DFT results

1. gaseous Mo(iPrCp)2H⁺, singlet, rearranged, cation of: hydridobis(isopropylcyclopentadienyl)molybdenum: PBE0-D3(BJ)//ωB97X-D3(BJ) (remark: a ground state's spin is unsure) electronic energy of the triplet relative to the singlet -0.01 eV
2. gaseous Ir(CNMe)⁻, singlet, anion of: (methyl isocyanide)iridium: r²SCAN-D4//ωB97X-D3(BJ) electronic energy of the triplet relative to the singlet 0.61 eV
3. gaseous Ta(NH2)4⁻, singlet, anion of: tetraamidotantalum: PBE0-D3(BJ)//ωB97X-D3(BJ) (remark: the ion is at best metastable) electronic energy of the triplet relative to the singlet 0.27 eV
4. gaseous RuH3⁻, singlet, anion of: ruthenium trihydride: B2GP-PLYP-D3(BJ)//ωB97X-D3(BJ) (remark: a ground state's spin is unsure) electronic energy of the triplet relative to the singlet 0.15 eV, electronic energy of the quintet relative to the singlet 0.67 eV